According to DFT (LDA), the (110) surface plane of tetragonal Al4Mn (I4/m) (8.8 Å thick film) has a density of states N(E) averaged over approximately EF ± 0.2 eV of 0.589 states/eV per atom, a spin polarization around the Fermi energy of -5.69 % and a maximum site-projected spin moment of 1.696 μ_B.
According to PET-OMat-S (machine-learned potential), tetragonal Sc2Te (I4/mmm) has a V/N of 22.9 Å³/atom.